Computed values

ZrCl4 adsorbed on a full inhibitor layer of (dimethylamino)trimethylsilane (bound by SiMe3(NMe2) + H* → SiC3H9* + C2H7N; 2.8 per nm²), less one molecule per cell, on amorphous SiO2 with 4.1 OH per nm² (1.45 nm² cell) was studied in r²SCAN+rVV10 (remark: one patch of a glass that a learned potential made; the slab has a lower form), where its closest Zr···O contact, Zr of the molecule to O of the surface equals 2.39 Å, its Zr height of the precursor above the pristine layer's top heavy atom equals -0.4 Å and its Bader charge of the adsorbate equals -0.05 e.